We ran ωB97M-V//r²SCAN+rVV10 on BCl₃ adsorbed on tetragonal SrTiO₃(001) with a hydroxylated SrO termination carrying 3.3 OH shared between two Sr atoms and 3.3 lattice OH per square nanometre (coverage 0.83 per nm², reacted: split into BCl2 (on O and Sr) and Cl (on Sr), 1 B-Cl bond opened) (remark: not checked against measurements; the real surface's reconstruction is left out; the surface is metastable, as it has a lower form; other products may be lower) and found that its energy of reactive adsorption from the gas phase, negative for exothermic adsorption is -3.51 eV.
We ran r²SCAN+rVV10 on Ru(EtCp)2 adsorbed on bare TiN(111), ending in Ti (coverage 0.68 per nm², reacted: split into RuC14H16 (on Ti) and 2 × H (on Ti), 3 Ru-C and 3 C-H bonds opened and 1 Ru-H bond formed) (remark: this method missed its lab check; the slab's magnetism is unchecked; the slab's magnetism is probably much exaggerated; other products may be lower) and found that its energy of reactive adsorption from the gas phase, negative for exothermic adsorption is -7.19 eV.
When RuO₄ adsorbate on Si(111) with a complete Si–Cl termination layer (coverage 0.87 per nm², reacted: split into RuO2Cl (with Cl from the surface, on Si) and 2 × O (on Si), 2 Ru-O bonds opened) is calculated with rev-vdW-DF2//r²SCAN+rVV10 (remark: not checked against measurements; other products may be lower), the energy of reactive adsorption from the gas phase, negative for exothermic adsorption is -4.33 eV.
We ran r²SCAN+rVV10 on atomic N adsorbed on chlorinated α-Al2O3(0001), with 5.1 terminal Cl and 5.1 bridging OH per nm² (coverage 0.73 per nm², reacted: NHCl (with HCl from the surface, on Al)) (remark: not checked against measurements; other products may be lower) and found that its energy of reactive adsorption from the gas phase, negative for exothermic adsorption is -1.89 eV.
When BCl₃/GaN(101̄0)-(OH,H) with one OH on every top Ga and one H on every top N (coverage 1.01 per nm², reacted: split into BOHCl2 (with OH from the surface, unbound) and Cl (on Ga), 1 B-Cl bond opened) is calculated with RPBE-D3//r²SCAN+rVV10 (remark: not checked against measurements; other products may be lower), the energy of reactive adsorption from the gas phase, negative for exothermic adsorption is -1.72 eV.
When Zr(NMe2)4 adsorbed on hydroxylated monoclinic HfO2(001), with 7.6 bridging OH per nm² (coverage 0.95 per nm², reacted: ZrC8H26N4 (with H2 from the surface, on O)) is calculated with HSE06-D3//r²SCAN+rVV10 (remark: not checked against measurements; other products may be lower), the energy of reactive adsorption from the gas phase, negative for exothermic adsorption is -3.13 eV.
When ZnEt2 adsorbed on bare diamond(100), with symmetric dimers (2×1) (coverage 0.99 per nm², reacted: split into ZnC2H5 (on C) and C2H5 (on C), 1 Zn-C bond opened) is calculated with r²SCAN+rVV10 (remark: this method missed its lab check; other products may be lower), the energy of reactive adsorption from the gas phase, negative for exothermic adsorption is -4.26 eV.
We ran RPBE-D3//r²SCAN+rVV10 on aniline adsorbed on bare β-Si3N4(10-10) (coverage 0.76 per nm², reacted: split into C6H6N (on Si) and H (on N), 1 N-H bond opened) (remark: not checked against measurements; other products may be lower) and found that its energy of reactive adsorption from the gas phase, negative for exothermic adsorption is -4.08 eV.
When atomic N adsorbed on α-cristobalite SiO2(101) with 4.9 OCH3 per nm² (coverage 0.61 per nm², reacted: NH2 (with H2 from the surface, on C)) is calculated with rev-vdW-DF2//r²SCAN+rVV10 (remark: not checked against measurements; other products may be lower), the energy of reactive adsorption from the gas phase, negative for exothermic adsorption is -3.62 eV.
When O₃ on clean TaC(100) (coverage 0.78 per nm², reacted: split into O (on Ta) and O2 (on Ta), 1 O-O bond opened) is calculated with rev-vdW-DF2 (remark: the same calculation in r2SCAN+rVV10 missed its lab check; other products may be lower), the energy of reactive adsorption from the gas phase, negative for exothermic adsorption is -7.32 eV.
We ran RPBE-D3//r²SCAN+rVV10 on InMe3 adsorbed on fluorinated wurtzite ZnO(0001), with 5.6 bridging F per nm² (coverage 0.92 per nm², reacted: split into InC2H6 (on F) and CH3 (on Zn), 1 In-C bond opened) (remark: not checked against measurements; the slab has an unscreened polarization field; other products may be lower) and found that its energy of reactive adsorption from the gas phase, negative for exothermic adsorption is -2.12 eV.
When NO on Cl-terminated Si₀.₅Ge₀.₅(100)-(2×1), with one Cl per dimer atom (coverage 0.82 per nm², reacted: its N on 1 Ge and 1 Si, its O on 1 Si, inserted into a surface bond, and in the surface 2 Ge-Si bonds opened) is calculated with RPBE-D3//r²SCAN+rVV10 (remark: not checked against measurements; one random arrangement of the alloy; other products may be lower), the energy of reactive adsorption from the gas phase, negative for exothermic adsorption is -0.44 eV.
We ran vdW-DF2 on SiMe3Cl adsorbed on bare IrO2(110) (coverage 0.83 per nm², reacted: split into SiC2H6Cl (on Ir and O) and CH3 (on Ir), 1 Si-C bond opened) (remark: the same calculation in r2SCAN+rVV10 missed its lab check; the thin slab distorts; other products may be lower) and found that its energy of reactive adsorption from the gas phase, negative for exothermic adsorption is -3.65 eV.
We ran r²SCAN+rVV10 on HfCp(NMe2)3 adsorbed on Ge(100)-(2×1), with one OH and one H on each dimer, and every OH on the same side of the row (coverage 0.78 per nm², reacted: HfC11H24N3 (with H from the surface, on O)) (remark: not checked against measurements; other products may be lower) and found that its energy of reactive adsorption from the gas phase, negative for exothermic adsorption is -2.31 eV.
When SiH(NMe2)3 adsorbed on hydroxylated bixbyite In2O3(111), with 3.4 bridging OH per nm² (coverage 0.56 per nm², reacted: split into SiC4H12N2 (on O) and C2H7N (unbound), 1 Si-H and 1 Si-N bonds opened and 1 N-H bond formed) is calculated with r²SCAN+rVV10 (remark: not checked against measurements; electrons probably enter the slab's conduction band, so it's sensitive to the cell and method; other products may be lower), the energy of reactive adsorption from the gas phase, negative for exothermic adsorption is -2.09 eV.
We ran ωB97M-V//r²SCAN+rVV10 on CF2 adsorbed on bare 4H-SiC(11-20) (coverage 0.93 per nm², reacted: split into CF (on C and Si) and F (on Si), 1 C-F bond opened) (remark: the same calculation in r2SCAN+rVV10 missed its lab check; other products may be lower) and found that its energy of reactive adsorption from the gas phase, negative for exothermic adsorption is -4.33 eV.